DFT results

When the reaction Ir(EtCp)(cod)* → Ir(cyclo[CCH2CH2CHCHCH2CH2CH])(EtCp)* + H* on Ir(211) precovered with 7.7 CO per nm² (1.82 nm² cell, cod: 1,5-cyclooctadiene) is calculated with r2SCAN+rVV10//rev-vdW-DF2 (remark: the same calculation in rev-vdW-DF2 missed its lab check on clean surfaces' barriers; the barrier may be too high, as the path starts above the reactants' lowest state; the clean surface was searched harder than the layer; it binds differently on the clean surface), the coverage-induced shift of the transition-state energy from its clean-surface value, both relative to the gas phase is 4.23 eV.

When the reaction SiH3CH3* → CH3* + SiH3* on Si-terminated PtSi(011) (axes b < a < c) precovered with 17.7 Pt per nm² (1.58 nm² of surface per periodic cell) is calculated with optB88-vdW//rev-vdW-DF2 (remark: the same calculation in rev-vdW-DF2 missed its lab check on clean surfaces' barriers; only an estimate, as no saddle converged; it binds differently on the clean surface), the coverage-induced shift of the transition-state energy from its clean-surface value, both relative to the gas phase is -0.67 eV.

We ran optB88-vdW//rev-vdW-DF2 on the reaction Ti(CH3)2Cp2* → Ti(CH2)(CH3)Cp2* + H* on Si-terminated C54-TiSi2(111) precovered with 8.8 Cl per nm² (1.82 nm² cell) (remark: the same calculation in rev-vdW-DF2 missed its lab check on clean surfaces' barriers; the barrier may be far too high, as the path may not begin at the reactant's lowest pose; the surface itself rearranges; counts from the reactant's rearranged layer; the top may be too high, as its layer is in a higher form than the reactant's; may include a further rebuilding of the surface; only an estimate, as no saddle converged; it binds differently on the clean surface) and found that its coverage-induced shift of the transition-state energy from its clean-surface value, both relative to the gas phase is 2.26 eV.

We ran rev-vdW-DF2 on I abstraction from CH₃CH₂I* forming C₂H₅* and I* on Mo(110) functionalized with 2.3 acac per nm² (1.75 nm² cell, acac: acetylacetonate) (remark: this method missed its lab check on clean surfaces' barriers; the layer has a lower arrangement that the search missed; the clean surface's cell may differ in width) and found that its coverage-induced shift of the transition-state energy from its clean-surface value, both relative to the gas phase is 0.87 eV.